Calculated properties

Q: What does PBEsol on HSE06 geometries give for a C vacancy with 3 N in place of 3 Si beside it (charge +3; 3.7 Å into the 4H-SiC from the interface at the Si face (0001) of 4H-SiC; nearest its centre are C at 1.8 Å, N at 2.3 Å and Si at 2.4 Å) in a stack of SiO2 on polar 4H-SiC surfaces (remark: atoms' shifts narrowly missed their lab check; one small model of the interface; includes a wider rearrangement of the stack; atoms move off their sites)?
A: The initial-state C 1s binding energy shift due to the defect, for a single atom 4.3 Å from the defect centre is 0.95 eV, the initial-state Si 2p binding energy shift due to the defect, for a single atom 4.8 Å from the defect centre is 0.80 eV, the initial-state Si 2p BE shift due to the defect for the atom with the lower of 2 distinct values 4.9 Å from its center is 0.85 eV, the initial-state contribution to the defect-induced Si 2p binding-energy shift ΔE_B of an individual atom 4.9 Å from the defect center (algebraically higher of 2 distinct shifts at that distance) is 1.07 eV, the initial-state Si 2p binding energy shift due to the defect, for a single atom 5.1 Å from the defect centre is 0.64 eV and the initial-state C 1s binding energy shift due to the defect, for a single atom 5.1 Å from the defect centre is 0.83 eV.